compound  symmetry  case  theory  result
Cu4ZrS4  I-42m  -  DFT-PBEsol  lowest zone-centre optic mode frequency (negative when imaginary) 65.19 cm⁻¹; mean electronic dielectric constant ε∞ 9.234; direction-averaged n(0) 3.039
Cu2ZnSnS3Se  P1  +2% uniaxial strain along [010], other dimensions held  PET-OMAD-S+D3(BJ) (machine-learned potential)  lowest zone-centre optic mode frequency (negative when imaginary) 64.78 cm⁻¹